Simulation summary

SiSn [Pmma, #51] by DFT (PBE) (remark: doubtful: it includes the strain energy of another functional's geometry) -> formation energy per atom 0.2 eV per atom
Sb4Se3Te3 [C2/m, #12] by TPSS (remark: doubtful: it includes the strain energy of another functional's geometry) -> formation energy per atom -0.2 eV per atom
MoWSeTe3 [P3m1, #156] by r²SCAN+rVV10 -> formation energy per atom -0.3 eV per atom
ScTaO4 (scandium tantalate) [I41md, #109] by DFT (PBE) (remark: doubtful: it includes the strain energy of another functional's geometry) -> formation energy per atom -3.2 eV per atom
TiZrZn2O6 [C2/m, #12] by MACE-MPA-0+D3(BJ) (machine-learned potential) -> formation energy per atom -2.6 eV per atom
SnCu3 [P63/mmc, #194] by PET-OMat-S (machine-learned potential) -> formation energy per atom 0.0 eV per atom; vs observed: SnCu3 (ε): formation enthalpy = -31 kJ/mol (298 K)
Zn3SnMg2S3Se3 [P31m, #157] by r²SCAN+D3(BJ)-ATM (remark: doubtful: it includes the strain energy of another functional's geometry) -> formation energy per atom -0.9 eV per atom
Cd2Li4SiGeO8 [Pm, #6] by DFT (PBEsol) -> formation energy per atom -2.0 eV per atom
Sn3Si5GeC9 [P31m, #157] by PBE+SOC (remark: doubtful: it includes the strain energy of another functional's geometry) -> formation energy per atom 0.3 eV per atom
InGaSe2 [P3m1], sheet, 1 layer by PBEsol+D3 (remark: doubtful: it includes the strain energy of another functional's geometry) -> formation energy per atom -0.4 eV per atom
CsRbPdCl6 [F-43m] by DFT-LDA -> formation energy per atom -1.5 eV per atom
WNbS4, ultrathin sheet by DFT (PBE) (remark: doubtful: it includes the strain energy of another functional's geometry) -> formation energy per atom -0.9 eV per atom